DFT results

HSEsol predicts that CeAgPb in P6₃mc has an electronic density of states near the Fermi level (within about 0.4 eV) of 0.149 states/eV per atom, a spin polarization around the Fermi energy of 24.41 % and a largest atomic spin magnetic moment of 1.007 μ_B. r2SCAN predicts that a neutral C interstitial in Hf2TiGe2 in P4/mbm (30-atom cell) has a maximum change in position of a host atom of 0.150 Å.